antiparallel BL ZrSe<sub>2</sub> in the AbC AcB → AbC BaC sliding transition, in-plane lattice strained +2% along both axes, site letters run upward, cations lowercase and anions uppercase; DFT (LDA) (remark: not checked against measurements; the LDA lacks long-range dispersion); interlayer binding energy: 11.68 meV/Å²
In-Ga-Zn oxide (amorphous, 3:2:1 metal atomic ratio), In atom (bonded to 5 O at 2.09 to 2.23 Å), quenched, defect-free, sample ID 1; HSE06 on r²SCAN geometries (remark: such values missed their lab check, which had only other elements; a learned potential made the glass); quadrupole coupling C_Q of ¹¹⁵In: 298 MHz
hydrogen-occupied oxygen vacancy (one H) in a-In-Ga-Zn-O, metal atomic ratio In:Ga:Zn = 4:1:1, site average; HISS (remark: a learned potential made the glass; not checked against measurements); reaction energy per H of filling the vacancy from H2 gas (negative if favourable) (charge 0 when empty and +1 when filled, Fermi level at the conduction band minimum): -0.43 eV; reaction energy per H of filling the vacancy from H2 gas (negative if favourable) (charge +2 when empty and +1 when filled, Fermi level at the conduction band minimum): -0.31 eV
added nitrogen atom in amorphous MoN, in one simulation cell, at the highest saddle point of the most favorable long-range diffusion path, 1.86, 2.03 and 2.26 Å from neighboring Mo atoms, excluding zero-point energy; PBEsol on rescaled r²SCAN geometries (remark: not checked against measurements; the glass itself settled at a saddle, which makes this unsure; one hop may have a higher saddle; the chain of hops may not join up in DFT; exchange with the host's own atoms wasn't searched, and may be easier; for H in metallic glasses such barriers are mostly above the measured ones; a learned potential made the glass); activation energy of permeation (per atom, from N2 gas): 1.69 eV
diamond cubic silicon, substitutional C paired with N in an interstitial position, charge 0, spin 1/2, about C1 symmetry, nucleus: N with 3 Si at 1.73 to 1.79 Å, part of the defect, 1.73 Å from the atom with the most spin; DFT-HSE06; net p spin on the atom (in its PAW sphere): 0.008 electrons
Σ21 (541)[-111] symmetric tilt grain boundary in rock-salt TiN; RPBE (remark: not checked against measurements); work of separation: 1.80 J/m²
IrO<sub>3</sub> adsorbate on Ir(111); detailed balance with unit sticking on r²SCAN+rVV10//rev-vdW-DF2 (remark: the same calculation in rev-vdW-DF2 missed its lab check on binding energies); log10 of the desorption rate constant in s⁻¹ (200 °C): -19.6; log10 of the desorption rate constant in s⁻¹ (300 °C): -13.1; log10 of the desorption rate constant in s⁻¹ (400 °C): -8.6
amorphous indium-gallium oxide (1:5 In:Ga), Ga atom (bonded to 4 O; 3.37 Å from the defect) at an O vacancy holding one H (charge -1; as H on metal; the missing O was bonded to 3 Ga; nearest metals Ga at 1.9 Å, Ga at 2.0 Å, Ga at 2.6 Å, Ga at 3.2 Å and Ga at 3.4 Å); HSE06 on r²SCAN geometries (remark: such values missed their lab check; a learned potential made the glass; metals trap two of the electrons, and in HSE06 such forms are almost never as stable as charge +1); quadrupole coupling C_Q of ⁷¹Ga: 20.7 MHz
MoF* on I-precovered Mo(110), 6.2 I nm⁻², surface cell area 1.12 nm²; rev-vdW-DF2; net Bader charge on the adsorbate: 0.03 e; work function change on adsorption: 0.25 eV; highest harmonic wavenumber of the adsorbate: 560 cm-1
amorphous In<sub>2</sub>O<sub>3</sub> (a-In<sub>2</sub>O<sub>3</sub>), O atom (bonded to 4 In at 2.12 to 2.47 Å), quenched, defect-free, sample ID 3; HSE06 on r²SCAN geometries (remark: such values missed their lab check; a learned potential made the glass); quadrupole coupling C_Q of ¹⁷O: -2.52 MHz
H interstitial near the amorphous HfO<sub>2</sub>/amorphous SiO<sub>2</sub> interface, 5.5 Å from interface 2 in a-HfO<sub>2</sub>, bonded to 1 O for q = +2 and to 3 Hf for q = -1, E<sub>F</sub> at the VBM of a-HfO<sub>2</sub>, relative to H<sub>2</sub> molecules; HISS (remark: one site in one model; the H stays a proton, with its electrons on the stack's own atoms; not checked against measurements); formation energy (charge 0): 1.75 eV
unsupported (001) nanosheet comprising 6 cationic layers of orthorhombic Pca21-HfO<sub>2</sub>, polar axis c, each 1 by 2 cell of 52 Å² takes up 2 OH⁻ on the positive face and as many H⁺ on the negative, and has 1 O vacancy plus mid-film doping with 2 Lu for Hf; r²SCAN+rVV10 (remark: not checked against measurements); solution energy (taking up bixbyite Lu2O3 and giving off monoclinic HfO2): -0.092 eV per Lu